{"formula": "an As dangling bond (backed by one As, one Ga and one In) near the interface of Al2O3 on As-terminated In0.5Ga0.5As(001)", "case": "1.4 Å into the In0.5Ga0.5As from interface 2, the lower As-terminated (001) face of In0.5Ga0.5As against Al2O3, total charge 0, reaction: As• + HCl → As-Cl + H", "xc": "r²SCAN+rVV10", "remark": "one path at one site in one model; not checked against measurements", "reaction energy at infinite separation of reactants and products [eV]": 1.60}
{"formula": "an N dangling bond (backed by two Si) near the interface of Si3N4 on the polar faces of GaN", "case": "1.8 Å into the amorphous Si3N4 from interface 2, the N face, (000-1), of GaN against Si3N4, total charge 0, reaction: N• + H2 → N-H + H", "xc": "r²SCAN+rVV10", "remark": "one path at one site in one model; not checked against measurements", "reaction energy at infinite separation of reactants and products [eV]": -0.04}